Calculated properties

Task: estimate the DD-PBE0 on HSE06 geometries result for the point defect Ni_Si in zinc-blende SiGe (an ordered alloy, charge +1, spin 1/2, about C3v symmetry, nucleus: Ni with 4 Ge at 2.31 to 2.35 Å, part of the defect and with the most spin) (remark: transition-metal guests' couplings missed their lab check; sensitive to the k-mesh; rough, as it's sensitive to the k-mesh; the orbital term is left out, and may be large).
Answer: ⁶¹Ni anisotropic hyperfine coupling (A_∥ − A_iso)/2 -26.9 MHz

Task: estimate the r²SCAN ΔSCF on r²SCAN+rVV10 geometries result for a C atom (bonded to H and 2 C; one of 5 alike) of intact adsorbed aniline on bare α-Al2O3(1-102) (coverage 0.82 per nm²) (remark: not checked against measurements).
Answer: C 1s core-level shift (CLS) vs. C bonded to H and 2 C in gas-phase aniline, averaged over 5 such atoms 0.33 eV, initial-state part of the C 1s shift (relative to C bonded to H and 2 C in gaseous aniline, a mean over 5 such atoms) 1.28 eV and final-state (screening) part of the C 1s shift (relative to C bonded to H and 2 C in gaseous aniline, a mean over 5 such atoms) -0.95 eV

Q: What does r²SCAN+rVV10 give for a 5-layer stack of InSe in AbbA BccB CaaC AbbA CaaC stacking (site letters run upward through the stack, cations lowercase and anions uppercase)?
A: The lattice constant (fixed at the monolayer value) is 4.005 angstrom.

Q: What does DD-RSH-CAM give for Ag on Al's site in ScAl7N8 [Cm] (an ordered alloy, on the 2a site with 4 N neighbours at a mean 1.91 Å)?
A: The luminescence band width at room temperature for capture of an electron by the defect with charge -1 is 0.52 eV.

Task: estimate the RPBE result for F solute at the Σ = 27 (115)[11̄0] symmetrical tilt boundary in face-centred cubic Cu (1.0 at/nm² of solute) (remark: the same calculation in r2SCAN missed its lab check; may depend on the cell's size).
Answer: strongest-binding-site segregation energy, relative to the most stable site in bulk Cu (negative if bound) -0.31 eV

Task: estimate the rev-vdW-DF2 result for Al-terminated Ni₂Al₃(101̄1) with an adlayer of CH₃CH(CH₂)CH₃ (lateral cell area: 1.21 nm²) (remark: a forced packing, past saturation).
Answer: work function at a coverage of 5.8 per nm² 3.89 eV, q_Bader per adsorbate (average, 5.8 nm⁻²) -0.75 e, work function at a coverage of 6.6 per nm² 3.83 eV, q_Bader per adsorbate (average, 6.6 nm⁻²) -0.72 e, work function at a coverage of 8.3 per nm² 4.03 eV and q_Bader per adsorbate (average, 8.3 nm⁻²) -0.69 e

Q: What does HSE06 on r²SCAN geometries give for an O atom (of a hydroxyl; neighbours Ga at 2.04 Å (which has 5 O), In at 2.17 Å (5 O), In at 2.49 Å (5 O); H at 1.002 Å; 1.0 Å from the defect) at an O vacancy holding two H (charge +2; as one H on metal and a hydroxyl; the missing O was bonded to 3 In and 1 Ga; nearest metals Ga at 2.0 Å, In at 2.1 Å, In at 2.2 Å, In at 2.4 Å and In at 3.6 Å) in amorphous InGaO_x (In/Ga = 3/1) (remark: such values missed their lab check; a learned potential made the glass)?
A: The ¹⁷O quadrupole coupling constant (C_Q) is -4.40 MHz and the electric-field-gradient (EFG) asymmetry η is 0.79.

Q: What does r²SCAN+rVV10 give for polar Pca2₁ Hf₀.₅Zr₀.₅O₂ containing Be on 3.12% of cation sites together with compensating O-site vacancies on 1.56% of O sites (film constrained in plane to the (111) net of the polar phase, biaxially strained by +2%, own lowest-energy orientation, alloy modeled by one Zr₁₆Hf₁₅BeO₆₃ SQS)?
A: The mean Bader net atomic charge on beryllium is 1.75 e, the mean Bader net atomic charge on hafnium is 2.73 e, the mean Bader net atomic charge on zirconium is 2.69 e and the mean Bader net atomic charge on oxygen is -1.36 e.

Q: What does HSE06 on r²SCAN geometries give for a Ga atom (bonded to 4 O; 3.30 Å from the defect) at an O vacancy (charge 0; the missing O was bonded to 1 In, 1 Ga and 1 Zn; nearest metals Zn at 1.5 Å, In at 1.6 Å, Ga at 2.6 Å, Ga at 3.3 Å and In at 3.7 Å) in non-crystalline InGaZnO₄ formed by cooling at 3 kelvin per picosecond (remark: such values missed their lab check; a learned potential made the glass)?
A: The NQCC C_Q for Ga-71 is 24.6 MHz.

Task: estimate the rev-vdW-DF2 result for the elementary step CH₃CH₂I* → CH₂CH₂I* + H* on PF₃-covered Ru(0001) with 2.9 preadsorbed PF₃ per nm² (lateral cell area: 1.02 nm²) (remark: this method missed its lab check on clean surfaces' barriers).
Answer: forward barrier E_a,fwd, referenced to the adsorbed reactant 0.89 eV

Q: What does r²SCAN+rVV10 give for the ligand transfer F* + SiCl3(CH3) → Cl* + SiFCl2(CH3), which hands Cl to a top Ga atom (originally bonded to 5 F) on fivefold-coordinated site on GaF₃(011̄2) (A = 2.01 nm² per surface cell)?
A: The interatomic Cl-Ga distance in the activated complex (bond made by the reaction) is 2.37 angstrom, the interatomic Si-F distance in the activated complex (bond made by the reaction) is 2.20 angstrom, the interatomic Si-Cl distance in the activated complex (bond cleaved by the reaction) is 2.25 angstrom and the lower-bound estimate of the imaginary harmonic frequency at the transition state is 97 1/cm.

Task: estimate the TASK on r²SCAN geometries result for Y-doped InP (F-43m, 6.1×10²⁰ cm⁻³, 3.12% of In sites substituted) (non-SOC calculation, ordered array of charge-neutral dopants, undoped r2SCAN+rVV10 cell parameters) (remark: not checked against measurements).
Answer: doping-induced valence band edge shift (aligned at the host cores) -0.061 eV, Bloch spectral weight of the VB edge 97 %, VBM weight on Y 1.8 %, doping-induced conduction band edge shift (aligned at the host cores) 0.046 eV, retained spectral weight at the conduction band minimum (CBM) 93 % and yttrium character of the conduction band edge 0.1 %